First-principles data

r2SCAN+rVV10 run on titanium ruthenium oxide Ti₂RuO₇ (P4₂/mnm) finished: enthalpy of formation = -2.30 eV per atom
r2SCAN+rVV10 run on cadmium tin arsenide CdSn₂As₂ (C2) finished: enthalpy of formation = -0.13 eV per atom
DFT (r2SCAN) run on copper gallium germanide Cu₂GaGe (P3m1), no spin finished: enthalpy of formation = -0.02 eV per atom
DFT (r2SCAN) run on Zr6SnSi2 (P-62c) finished: enthalpy of formation = -0.70 eV per atom
r2SCAN+rVV10 run on tetradymite (Bi2Te2S) (R-3m), no spin finished: enthalpy of formation = -0.34 eV per atom
DFT (r2SCAN) run on strontium bismuth niobium oxide SrBiNbO₅ (P2₁/c) finished: enthalpy of formation = -2.59 eV per atom
r2SCAN+U run on lanthanum titanium oxide La₃TiO₆ (P1) finished: enthalpy of formation = -3.62 eV per atom
DFT (r2SCAN) run on hafnium zinc silicide HfZnSi₂ (P4₂/mmc) finished: enthalpy of formation = -0.23 eV per atom
r2SCAN+U run on CoMnO₅B (P2₁/c) finished: enthalpy of formation = -1.79 eV per atom
r2SCAN+rVV10 run on B3 beryllium sulfide finished: enthalpy of formation = -1.24 eV per atom; vs measured: formation enthalpy = -56 kcal/mol (zincblende, 298.15 K, solution calorimetry)
DFT (r2SCAN) run on YSn intermetallic (Cmcm) finished: enthalpy of formation = -0.85 eV per atom
r2SCAN+rVV10 run on Sn₂Ge₂Sb₅ (R3m) finished: enthalpy of formation = 0.03 eV per atom